Simulation summary

We ran DFT (r2SCAN) on KNbWO6 [P3] and found that its maximum longitudinal piezoelectric constant e33 is 0.07 C m⁻², its highest longitudinal piezoelectric charge constant is 1.5 pC/N, its largest g33 over all crystal orientations is 14.2 mV m/N, its maximum shear piezoelectric coefficient is 3.1 pC/N, its hydrostatic piezoelectric coefficient dh is 0.7 pC/N and its maximum thickness-extensional electromechanical coupling k_t² is 0.1 %.

When lithium metagermanate [Cmc2₁] is calculated with DFT (r2SCAN), the maximum longitudinal piezoelectric constant e33 is 1.09 C m⁻², the highest longitudinal piezoelectric charge constant is 11.0 pC/N, the largest g33 over all crystal orientations is 135.5 mV m/N, the maximum shear piezoelectric coefficient is 13.7 pC/N, the hydrostatic piezoelectric coefficient dh is 1.3 pC/N and the maximum thickness-extensional electromechanical coupling k_t² is 11.3 %.